With PET-MAD-S 1.6 (machine-learned potential), we obtain for NaLi2F3 (sodium lithium fluoride) [No. 10] (+1% (010) biaxial strain) a strain energy per atom of 0.728 meV/atom and an average of the two in-plane principal stresses (tension taken as positive) of 1.222 GPa.
With PET-OMat-S (machine-learned potential), we obtain for hexagonal Sb2Te [P-3m1] a V/N of 34 A^3/atom.